First-principles data

r2SCAN meta-GGA run on molybdenum, Va(Mo)-mediated Pd(Mo) diffusion, path: the lowest for long-range travel (remark: the same calculation in PBEsol missed its lab check) finished: ΔVm (> 0 if the migration barrier rises under compression) = 0.4 Å3, biaxial strain sensitivity of the activation energy for migration, (110) plane, tension positive, signed minimum over orientations = -73 meV/%, strain derivative of the migration barrier for biaxial strain in the (110) plane (tensile positive), maximum over orientations = 58 meV/%, slope of the hopping barrier versus tensile strain for uniaxial loading along [100] = -3 meV/%
DFT (PBEsol) run on tungsten, W diffusion via vacancies, path: a nearest-neighbour hop (remark: this method missed its lab check) finished: ΔVm (> 0 if the migration barrier rises under compression) = 0.6 Å3, biaxial strain sensitivity of the activation energy for migration, (110) plane, tension positive, signed minimum over orientations = -71 meV/%, strain derivative of the migration barrier for biaxial strain in the (110) plane (tensile positive), maximum over orientations = 44 meV/%, slope of the hopping barrier versus tensile strain for uniaxial loading along [100] = -5 meV/%
DFT (PBEsol) run on sapphire (alumina), Va(O)-mediated N(O) diffusion, path: the lowest for long-range travel, charge +1 (remark: a rival form or path lies close; not checked against measurements) finished: ΔVm (> 0 if the migration barrier rises under compression) = 6.0 Å3, strain derivative of the migration barrier for biaxial strain in the (001) plane (tensile positive) = -249 meV/%, (∂Em/∂ε)_min over orientations, uniaxial stress along [100], tension positive = -114 meV/%, maximum strain derivative of the migration barrier over orientations, uniaxial stress along [100] (tensile strain positive) = -40 meV/%
r2SCAN meta-GGA run on rhodium, Va(Rh)-mediated W(Rh) diffusion, path: the lowest for long-range travel (remark: a rival form or path lies close; the same calculation in PBEsol missed its lab check) finished: ΔVm (> 0 if the migration barrier rises under compression) = 2.1 Å3, biaxial strain sensitivity of the activation energy for migration, (111) plane, tension positive, signed minimum over orientations = -69 meV/%, strain derivative of the migration barrier for biaxial strain in the (111) plane (tensile positive), maximum over orientations = -41 meV/%, (∂Em/∂ε)_min over orientations, uniaxial stress along [100], tension positive = -118 meV/%, maximum strain derivative of the migration barrier over orientations, uniaxial stress along [100] (tensile strain positive) = 37 meV/%